First-principles data

| compound | case | method | shortest N-Rh distance (adsorbate N, surface Rh) [Å] | length of the longest N-H bond within the adsorbed species [Å] | N-N bond length of the adsorbed species [Å] |
|---|---|---|---|---|---|
| adsorbed NH₂NH on Rh(211) with preadsorbed Cl at 5.6 atoms/nm² | 1.07 nm² cell | rev-vdW-DF2 | 2.03 | 1.05 | 1.44 |